Compound & Space group & Theory & Remark & Result \\
\hline
Cd2MgS3 & P3m1 & DFT (PBEsol) & - & volume 24.0 A^3/atom \\
Ta2TiMoS8 & Pmm2 & DFT (LDA) & doubtful: it includes the strain energy of another functional's geometry & formation energy -1.17 eV/atom \\
AlGa2N3 & P3m1 & PET-OMat-S (machine-learned potential) & - & formation energy -0.82 eV/atom \\
trigonal In$_{4}$Se$_{3}$S & #156 & DFT (LDA) & without LO-TO splitting & ω$_{max}$(Γ) 272 cm^-1 \\